| compound | space group | method | remark | formation energy per atom [eV/atom] |
|---|---|---|---|---|
| ZrAuGa | P63mc, hexagonal | LDA | - | -0.72 |
| RuRhAl2 | P4/mmm | LDA | - | -0.89 |
| Ta3V2 | I4/mmm, tetragonal | PET-OMat-S (machine-learned potential) | - | 0.03 |
| Ti2FeIr2NiAl2 | P-4m2 | PBEsol | - | -0.81 |
| CoAu2In2 | P3m1 | PBEsol | - | -0.01 |
| Cu3AsSe2S2 | Cmm2 | r²SCAN | - | -0.23 |
| SnHg3ZnTe5 | R3m, rhombohedral | r²SCAN | - | -0.20 |
| FePt2Ni | P4/mmm, tetragonal | LAK | doubtful: it includes the strain energy of another functional's geometry | -0.35 |
| Pb4SnSTe4 | R-3m, rhombohedral | vdW-DF | doubtful: it includes the strain energy of another functional's geometry | -0.42 |
| In2Al2N3As | Pm, monoclinic | PET-OMAD-S (machine-learned potential) | - | -0.40 |
| Y2Pt2Zn | Immm, orthorhombic | PBEsol | - | -1.03 |
| Ta5TiCN5 | P3m1, trigonal | LDA | doubtful: it includes the strain energy of another functional's geometry | -1.41 |